Calculated properties

r²SCAN predicts that a neutral Ag-on-Cu antisite in L12 AgCu3 [Pm-3m] (32-atom cell) has a reflectance at 589 nm of 74.46 %, a refractive index at 589 nm of 0.851, an extinction coefficient at 589 nm of 3.146, a refractive index at 193 nm of 1.039 and an extinction coefficient at 193 nm of 1.439.
r²SCAN predicts that triclinic Pd4AlGaS6 [P1, #1] has a reflectance at 589 nm of 45.09 %, a refractive index at 589 nm of 2.795, an extinction coefficient at 589 nm of 2.441, a refractive index at 193 nm of 2.133 and an extinction coefficient at 193 nm of 1.496.
HSE06+BSE gives tetragonal lutetium orthoniobate [I4_1/amd, #141] a reflectance at 589 nm of 12.14 % and a refractive index at 589 nm of 2.069.
HSE gives monoclinic Zn2YIn3Ge2N8 [C2, #5] a reflectance at 589 nm of 20.73 %, a refractive index at 589 nm of 2.671, an extinction coefficient at 589 nm of 0.057, a refractive index at 193 nm of 2.619 and an extinction coefficient at 193 nm of 1.282.
GGA-PBEsol gives substitutional molybdenum on the scandium site (Mo_Sc) in cubic Sc4C3 [I-43d, #220] (1 out of 16) a reflectance at 589 nm of 46.81 %, a refractive index at 589 nm of 3.907, an extinction coefficient at 589 nm of 2.302, a refractive index at 193 nm of 2.015 and an extinction coefficient at 193 nm of 2.037.
SCAN+rVV10 predicts that substitutional cobalt on the nickel site (Co_Ni) in tetragonal CeNi2Ge2 [I4/mmm, #139] (x_Co = 25%) (remark: doubtful) has a reflectance at 589 nm of 44.30 %, a refractive index at 589 nm of 2.519, an extinction coefficient at 589 nm of 2.389, a refractive index at 193 nm of 1.875 and an extinction coefficient at 193 nm of 2.350.
r²SCAN predicts that orthorhombic NbVMo2Pt8 [Fmmm, #69] has a reflectance at 589 nm of 59.61 %, a refractive index at 193 nm of 1.226 and an extinction coefficient at 193 nm of 2.227.
r²SCAN gives TiNH [P4/nmm] a reflectance at 589 nm of 38.43 %, a refractive index at 589 nm of 4.189, a refractive index at 193 nm of 2.189 and an extinction coefficient at 193 nm of 1.695.
GGA-PBEsol gives monoclinic ordered SrAs2.5P0.5 [Cm, #8] a reflectance at 589 nm of 44.64 %, a refractive index at 589 nm of 4.337, an extinction coefficient at 589 nm of 1.689, a refractive index at 193 nm of 1.408 and an extinction coefficient at 193 nm of 2.336.
r²SCAN gives CdSe [P42/mnm] (remark: doubtful: the k-mesh, or the interpolation on it, may be too coarse) a reflectance at 589 nm of 20.42 %, a refractive index at 589 nm of 2.627 and an extinction coefficient at 589 nm of 0.224. Experimentally, CdSe (phase not stated) has a refractive index of 2.45 (wavelength region 1-8 um).
GGA-PBEsol predicts that cubic ZnPb3Se4 [Pm-3m, #221] has a reflectance at 589 nm of 52.55 %, a refractive index at 589 nm of 4.571, an extinction coefficient at 589 nm of 2.738, a refractive index at 193 nm of 1.087 and an extinction coefficient at 193 nm of 1.535.
r²SCAN predicts that neutral hydrogen in an interstitial position (H_i) in rhombohedral CuAlF6 [R-3, #148] (cell size N_atoms = 32) has a reflectance at 589 nm of 12.84 %, a refractive index at 589 nm of 2.039, an extinction coefficient at 589 nm of 0.349, a refractive index at 193 nm of 1.124 and an extinction coefficient at 193 nm of 0.075.
GGA-PBEsol predicts that monoclinic Sn2GeSi3C2 [Pm, #6] has a reflectance at 589 nm of 45.42 %, a refractive index at 589 nm of 4.349, an extinction coefficient at 589 nm of 1.805, a refractive index at 193 nm of 1.038 and an extinction coefficient at 193 nm of 2.565.
SCAN predicts that tetragonal ordered In0.5Ga0.5S [I4/mcm, #140] has a reflectance at 589 nm of 20.35 %, a refractive index at 589 nm of 2.579, a refractive index at 193 nm of 1.858 and an extinction coefficient at 193 nm of 1.737.
MS0 gives tetragonal Mg2HfZrRh2Ga2 [P-4m2, #115] (remark: doubtful: the k-mesh, or the interpolation on it, may be too coarse) a reflectance at 589 nm of 43.62 %, a refractive index at 589 nm of 3.169 and an extinction coefficient at 589 nm of 2.259.
r²SCAN gives tetragonal V6CrFe [P4/mmm, #123] a reflectance at 589 nm of 62.28 %, a refractive index at 589 nm of 3.614, an extinction coefficient at 589 nm of 4.127, a refractive index at 193 nm of 0.611 and an extinction coefficient at 193 nm of 2.461.
r²SCAN gives orthorhombic HfScAs [Pmm2, #25] a reflectance at 589 nm of 45.84 %, a refractive index at 589 nm of 2.906, a refractive index at 193 nm of 1.991 and an extinction coefficient at 193 nm of 2.310.
GGA-PBEsol predicts that tetragonal ZnPbSe2 [P4/mmm, #123] (remark: doubtful: two programs disagree under PBEsol) has a reflectance at 589 nm of 55.59 % and an extinction coefficient at 589 nm of 3.343.
r²SCAN gives orthorhombic MoTlO4 [Cmmm, #65] a reflectance at 589 nm of 21.27 %, a refractive index at 589 nm of 2.699, an extinction coefficient at 589 nm of 0.176, a refractive index at 193 nm of 1.561 and an extinction coefficient at 193 nm of 0.935.
r²SCAN predicts that trigonal ScHf2B6 [P-31m, #162] has a reflectance at 589 nm of 41.13 %, a refractive index at 589 nm of 3.708, an extinction coefficient at 589 nm of 1.740, a refractive index at 193 nm of 2.028 and an extinction coefficient at 193 nm of 1.811.
optB88-vdW predicts that monoclinic ordered ZrSe0.5S0.5 [Pc, #7] has a reflectance at 589 nm of 47.68 %, a refractive index at 589 nm of 3.157 and an extinction coefficient at 589 nm of 2.618.
GW (G0W0 from r2SCAN) predicts that tetragonal LaBiO2I2 [P4mm, #99] has a reflectance at 589 nm of 17.26 %, a refractive index at 589 nm of 2.422, an extinction coefficient at 589 nm of 0.000, a refractive index at 193 nm of 2.583 and an extinction coefficient at 193 nm of 1.967.
GGA-PBEsol predicts that rhombohedral Sn4S7O [R3, #146] has a reflectance at 589 nm of 42.80 %, a refractive index at 589 nm of 3.632, a refractive index at 193 nm of 1.658 and an extinction coefficient at 193 nm of 2.309.
AM05 predicts that ZnSe [P42/mnm] (remark: doubtful: the k-mesh, or the interpolation on it, may be too coarse) has a reflectance at 589 nm of 23.03 %, a refractive index at 589 nm of 2.827 and an extinction coefficient at 589 nm of 0.214. In the lab, ZnSe (F-43m) shows a refractive index of 2.4 (infrared).
GGA-PBEsol predicts that monoclinic Ag4TeSe2S3 [C2/m, #12] has a reflectance at 589 nm of 56.15 %, a refractive index at 589 nm of 2.649, an extinction coefficient at 589 nm of 3.293, a refractive index at 193 nm of 1.226 and an extinction coefficient at 193 nm of 1.678.
GGA-PBEsol predicts that CoNi3Mn4 [Im-3m] has a reflectance at 589 nm of 55.21 %, a refractive index at 589 nm of 3.344, an extinction coefficient at 589 nm of 3.316, a refractive index at 193 nm of 0.963 and an extinction coefficient at 193 nm of 1.622.
GGA-PBEsol gives monoclinic ZnInAl10 [C2/m, #12] a reflectance at 589 nm of 91.11 %, a refractive index at 589 nm of 1.167, an extinction coefficient at 589 nm of 6.917, a refractive index at 193 nm of 0.114 and an extinction coefficient at 193 nm of 2.170.
GGA-PBEsol predicts that tetragonal Ta3Ru [P4/mmm, #123] has a reflectance at 589 nm of 55.02 %, a refractive index at 589 nm of 3.165 and a refractive index at 193 nm of 1.454.
GGA-PBEsol gives tetragonal ZrNH [P4/nmm, #129] a reflectance at 589 nm of 33.38 %, a refractive index at 589 nm of 3.688, an extinction coefficient at 589 nm of 0.411, a refractive index at 193 nm of 2.228 and an extinction coefficient at 193 nm of 1.907.
r²SCAN predicts that orthorhombic Zr2TiO4 [Fmmm, #69] has a reflectance at 589 nm of 61.25 %, a refractive index at 589 nm of 2.427, a refractive index at 193 nm of 2.115 and an extinction coefficient at 193 nm of 0.405.
GGA-PBEsol predicts that CaMg2Tl4Al2 [C2/m] has a reflectance at 589 nm of 77.42 %, a refractive index at 589 nm of 1.899, an extinction coefficient at 589 nm of 5.025, a refractive index at 193 nm of 0.282 and an extinction coefficient at 193 nm of 1.704.
r²SCAN gives orthorhombic Rh4Cu3Ag2 [Imm2, #44] a reflectance at 589 nm of 67.50 %, a refractive index at 589 nm of 2.867, an extinction coefficient at 589 nm of 4.509, a refractive index at 193 nm of 0.918 and an extinction coefficient at 193 nm of 1.763.